{"compound": "amorphous SiO2 with 4.1 OH per nm²", "system": "band of the symmetric Si-O stretch of O bonded to C and Si (mixed with the symmetric Si-O stretch of O bonded to two Si; motion of the slab's own bonds; one mode per cell) at the reacting site after the step O-H* + Si(nPr)(OMe)3 → O-Si(OMe)3* + C3H8, 1.5 nm² cell", "method": "GGA-PBEsol", "remark": "one small patch, and a learned potential made the glass; the product may have lower forms", "mean internuclear distance r of the bonds taking part in the stretch [angstrom]": 1.635}